Computed values

Task: estimate the HSE06-D3(BJ)//r²SCAN+rVV10 result for the reaction O-Hf(NEtMe)3* + AcOH → O-Hf(NEtMe)2(OAc)* + HNEtMe (co-reactant's ligand exchange; following O-H* + Hf(NEtMe)4 → O-Hf(NEtMe)3* + HNEtMe; the grafted Hf is bonded to one O and one OH of the surface) on alpha-cristobalite SiO2 (101) surface, single silanol coverage 4.9 /nm² (1.63 nm² supercell) (remark: not checked against measurements).
Answer: precursor-state adsorption energy before reaction (negative = bound) -0.87 eV and reaction energy from separated reactants to separated products, best site found -1.18 eV

Q: What does r²SCAN+rVV10 give for the reaction H2O(g) → OH* + H* (dissociative adsorption) at two neighbouring rebonded atoms at a step's foot (bare Si and bare Si) on clean, stepped (001) surface of silicon (2×1, SB steps, rebonded edge) (4.73 nm² supercell) (remark: not checked against measurements; the steps were kept buckled, though a level form with spins is lower in some methods)?
A: The precursor-state adsorption energy before reaction (negative = bound) is -0.95 eV.